Simulation summary

(100) SrMg$_2$O$_3$ surface in Immm, 6.7 Å film; DFT (r2SCAN); conduction band minimum below the vacuum level 1.8 eV
Pt$_4$S$_3$Se$_5$, nanosheet; HSE12s (remark: doubtful); conduction band minimum below the vacuum level 4.1 eV